First-principles data

formula  space group  case  functional  remark  result
bond-breaking step (CH3)3CNH2* → CH3C(CH2)(CH3)NH2* + hydrogen adatom on ruthenium (0001) with a preadsorbed CO density of 7.9 nm⁻²  -  simulation cell of 1.02 nm² in the surface plane  r²SCAN+rVV10//rev-vdW-DF2  the same calculation in rev-vdW-DF2 missed its lab check on clean surfaces' barriers; any barrier to entering the layer is left out  transition-state energy referenced to the vapor-phase reactant -1.48 eV
amorphous oxide with a metal composition of In:Ga:Zn = 1:4:1  -  O atom (bonded to 1 In, 2 Ga and 1 Zn; 3.02 Å from the defect) at interstitial H (charge -1; as a hydroxyl; nearest metals Ga at 2.3 Å, Ga at 2.5 Å, Ga at 2.5 Å, Ga at 2.6 Å and Ga at 2.7 Å)  DFT (r2SCAN)  such values missed their lab check; a learned potential made the glass; it may ionize in a larger cell; metals trap two of the electrons, and in HSE06 such forms are almost never as stable as charge +1  oxygen-17 quadrupolar coupling C_Q 1.54 MHz; EFG tensor asymmetry 0.60
dimerized Ge(100)-(2×1) with one terminal Ge-H bond per dimer atom  -  etch step (*Ge)2(*GeH)Ge• + CF4(g) → (*Ge)2(*GeH)GeF + CF3(g) (the dangling bond taking F from CF4), periodic slab with a lateral area of 1.28 nm²  transition-state theory on rev-vdW-DF2//r²SCAN+rVV10  r2SCAN+rVV10 missed its lab check on barriers; semilocal DFT tends to lower or remove radicals' barriers  log10 of the elementary-step rate per free surface site in s⁻¹ from the gas at p = 1 Torr and T = 25 °C -15.9; log10 of the elementary-step rate per free surface site in s⁻¹ from the gas at p = 1 Torr and T = 250 °C -7.5; log10 of the elementary-step rate per free surface site in s⁻¹ from the gas at p = 1 Torr and T = 600 °C -2.7; log10 k (k in s⁻¹, reaction from the adsorbed state, 25 °C) -8.1; log10 k (k in s⁻¹, reaction from the adsorbed state, 250 °C) 1.0
amorphous oxide with a metal composition of In:Ga:Zn = 5:1:6  -  O atom (neighbours In at 2.16 Å (which has 5 O), In at 2.19 Å (6 O), In at 2.25 Å (6 O), In at 2.26 Å (6 O)), defect-free quenched configuration #6, spectral broadening 1 eV, measured ZnO peak used as the energy calibration standard  r²SCAN with a full core hole  not checked against measurements; a learned potential made the glass  peak absorption cross section at the oxygen K edge (1st peak out of 2) 1.07 Mb; σ_abs at O K-edge peak 2 of 2 1.14 Mb
gaseous Co(CO)3(NO)  -  -  PBE0-D3(BJ)  -  energy of the triplet relative to the broken-symmetry singlet 92.2 kJ/mol
the gas-phase ion-pair formation e⁻ + CoCp(C2H4) → Co(C2H4)⁺ + Cp⁻ + e⁻  -  -  CCSD(T)//ωB97X-D3(BJ)  not checked against measurements; spin-contaminated  thermodynamic energy threshold E_thr at 0 K 8.71 eV
monoclinic hafnium oxide  -  (Ba_Hf + F_i) complex, charge 0, spin 1/2, about C1 symmetry, nucleus: Hf with 7 O at 2.05 to 2.26 Å, 2.23 Å from the atom with the most spin  hybrid DFT (HSE06)  a lower, rearranged state exists; the isotropic part lacks core polarization  ¹⁷⁷Hf isotropic hyperfine parameter a_iso -12.8 MHz; ¹⁷⁷Hf anisotropic hyperfine parameter b (A∥ = a + 2b) -0.44 MHz
adsorbed rhodium cluster of 2 atoms on clean IrO2(110)  -  most stable of the structures adsorbed flat  r²SCAN+rVV10  may include a change of the surface itself; the thin slab distorts  minimum Rh-Rh interatomic distance in the cluster 2.50 Å; d_min to surface O 1.95 Å; net Bader charge of the cluster 0.86 e; μ_spin(cluster), Hirshfeld 0.6 μB; cluster/support interaction energy with the isolated cluster kept at its adsorbed geometry (positive for attraction) 6.75 eV
orthorhombic iridium monosilicide (IrSi)  Pnma, #62  Bi_Si  RPBE on r²SCAN geometries  not checked against measurements  solution energy of Bi relative to bulk Bi and bulk Si 2.82 eV
CHNC adsorbed on Co/Si-terminated CoSi2(110)  -  -  rev-vdW-DF2  -  net charge of the adsorbed species by Bader analysis -1.21 e; change in work function due to adsorption of one adsorbate per 1.21 nm² -0.16 eV; top harmonic vibrational frequency of the adsorbed species 3011 cm⁻¹
wurtzite GaN with Sr on 25% of the cation sites and Si on 25% of the cation sites  -  stress-free, one quasi-random Ga24Sr12Si12N48 cell  DFT (r2SCAN)  not checked against measurements  longitudinal bulk acoustic wave velocity along the c axis, open circuit 6.71 km s⁻¹
SiO2(101) (α-cristobalite, 4.9 single silanols/nm²)  -  band of the O-H stretch of OH bonded to Si (one mode per cell) at the reacting site before the step Mg-O-H* + HfCl4 → Mg-O-HfCl3* + HCl (earlier: MgCp2 binds at O-H and loses Cp as CpH, then H2O replaces the grafted group's Cp with OH, releasing CpH), lateral cell size 1.6 nm²  rev-vdW-DF2  other bonds also changed, which the equation doesn't show  ⟨d⟩ of the stretching bonds 0.975 Å